{"formula": "monoclinic P21/c Hf0.5Zr0.5O2 with 18.8% cation-site Nd doping and 4.69% of O sites vacant for charge compensation", "case": "zero pressure, one Hf13Zr13Nd6O61 SQS", "xc": "HSE06 on r2SCAN+rVV10 geometries", "remark": "not checked against measurements; the polar phase is strongly distorted; a more distorted form of the stress-free monoclinic phase is lower", "energy above the polar orthorhombic phase (Pca2_1) [meV per formula unit]": 17.4}
{"formula": "N-substituted t-phase Hf0.5Zr0.5O2 (space group P42/nmc), 3.12% of anion sites N, 1.56% of O sites vacant for charge compensation", "case": "zero pressure, one Hf16Zr16O61N2 SQS", "xc": "r2SCAN+rVV10", "remark": "this method missed its lab check", "energy above the polar orthorhombic phase (Pca2_1) [meV per formula unit]": 29.1}
{"formula": "antipolar orthorhombic (Pbca) ZrO2 with Y on 18.8% of the cation sites and compensating vacancies on 4.69% of the O sites", "case": "stress-free, one quasi-random Zr26Y6O61 cell", "xc": "r2SCAN", "remark": "not checked against measurements; the polar phase is strongly distorted; a more distorted form of the stress-free polar phase is lower; the antipolar phase is strongly distorted; a more distorted form of the stress-free antipolar phase is lower", "energy above the polar orthorhombic phase (Pca2_1) [meV per formula unit]": -8.8}
{"formula": "tetragonal (P42/nmc) ZrO2 with Al on 6.25% of the cation sites, Y on 6.25% of the cation sites and compensating vacancies on 3.12% of the O sites", "case": "stress-free, one quasi-random Zr28Al2Y2O62 cell", "xc": "HSE06 on r2SCAN+rVV10 geometries", "remark": "the same calculation in r2SCAN+rVV10 missed its lab check; a more distorted form of the stress-free polar phase is lower", "energy above the polar orthorhombic phase (Pca2_1) [meV per formula unit]": -48.3}
{"formula": "tetragonal (P42/nmc) HfO2 with Dy on 12.5% of the cation sites and compensating vacancies on 3.12% of the O sites", "case": "stress-free, one quasi-random Hf28Dy4O62 cell", "xc": "LDA", "remark": "the same calculation in r2SCAN+rVV10 missed its lab check; the tetragonal cell is distorted, and is tetragonal only on average", "energy above the polar orthorhombic phase (Pca2_1) [meV per formula unit]": -22.0}
{"formula": "monoclinic (P21/c) HfO2 with La on 6.25% of the cation sites, Ce on 3.12% of the cation sites and compensating vacancies on 1.56% of the O sites", "case": "stress-free, one quasi-random Hf29La2CeO63 cell", "xc": "LDA", "remark": "not checked against measurements", "energy above the polar orthorhombic phase (Pca2_1) [meV per formula unit]": -17.2}
{"formula": "monoclinic P21/c Hf0.5Zr0.5O2 with 6.25% cation-site Dy doping and 1.56% of O sites vacant for charge compensation", "case": "zero pressure, one Hf15Zr15Dy2O63 SQS", "xc": "HSE06 on r2SCAN+rVV10 geometries", "remark": "not checked against measurements", "energy above the polar orthorhombic phase (Pca2_1) [meV per formula unit]": -57.9}
{"formula": "monoclinic HfO2 (P21/c) alloyed with La and W at 12.5% and 6.25% of the metal sites, respectively", "case": "zero pressure, one Hf26La4W2O64 SQS", "xc": "r2SCAN+rVV10", "remark": "not checked against measurements; the monoclinic phase is strongly distorted", "energy above the polar orthorhombic phase (Pca2_1) [meV per formula unit]": -29.3}
{"formula": "tetragonal (P42/nmc) ZrO2 with La on 6.25% of the cation sites, Gd on 6.25% of the cation sites and compensating vacancies on 3.12% of the O sites", "case": "stress-free, one quasi-random Zr28La2Gd2O62 cell", "xc": "r2SCAN+rVV10", "remark": "this method missed its lab check; the polar phase is strongly distorted", "energy above the polar orthorhombic phase (Pca2_1) [meV per formula unit]": -33.7}
{"formula": "antipolar orthorhombic Hf0.5Zr0.5O2 (Pbca) with 12.5 cat.% Gd, 6.25 cat.% Ce and charge-compensating oxygen vacancies (3.12% of O sites)", "case": "zero pressure, one Hf13Zr13Gd4Ce2O62 SQS", "xc": "HSE06 on r2SCAN+rVV10 geometries", "remark": "not checked against measurements; the polar phase is strongly distorted; a more distorted form of the stress-free polar phase is lower; the antipolar phase is strongly distorted", "energy above the polar orthorhombic phase (Pca2_1) [meV per formula unit]": -12.5}
{"formula": "cation-anion co-doped ZrO2 (Ta on 3.12% of metal sites, N on 1.56% of anion sites) in the antipolar orthorhombic Pbca phase", "case": "zero pressure, one Zr31TaO63N SQS", "xc": "r2SCAN+rVV10", "remark": "not checked against measurements", "energy above the polar orthorhombic phase (Pca2_1) [meV per formula unit]": -12.1}
{"formula": "monoclinic (P21/c) ZrO2 with Fe on 6.25% of the cation sites and compensating vacancies on 1.56% of the O sites", "case": "stress-free, one quasi-random Zr30Fe2O63 cell", "xc": "LDA", "remark": "not checked against measurements", "energy above the polar orthorhombic phase (Pca2_1) [meV per formula unit]": -40.4}
{"formula": "tetragonal P42/nmc Hf0.5Zr0.5O2 with Zn substituting 6.25% of the cation sites and charge-compensating vacancies on 3.12% of the O sites", "case": "zero pressure, one Hf15Zr15Zn2O62 SQS", "xc": "PBEsol", "remark": "the same calculation in r2SCAN+rVV10 missed its lab check", "energy above the polar orthorhombic phase (Pca2_1) [meV per formula unit]": 3.8}
{"formula": "antipolar orthorhombic (Pbca) HfO2 with Y on 12.5% of the cation sites and F on 6.25% of the anion sites", "case": "stress-free, one quasi-random Hf28Y4O60F4 cell", "xc": "LDA", "remark": "not checked against measurements", "energy above the polar orthorhombic phase (Pca2_1) [meV per formula unit]": -13.6}
{"formula": "antipolar orthorhombic (Pbca) HfO2 with Zr on 25% of the cation sites, with the dopants filling adjacent cation planes in turn, normal to the polar phase's a axis", "case": "fully relaxed Hf24Zr8O64 supercell", "xc": "LDA", "remark": "not checked against measurements", "energy above the polar orthorhombic phase (Pca2_1) [meV per formula unit]": -17.3}
{"formula": "ZrO2 + 6.25 at.% Y (cation basis), orthorhombic Pbca, antipolar, with 1.56% of O sites empty to balance the dopant charge", "case": "zero pressure, one Zr30Y2O63 SQS", "xc": "r2SCAN", "remark": "not checked against measurements", "energy above the polar orthorhombic phase (Pca2_1) [meV per formula unit]": -5.2}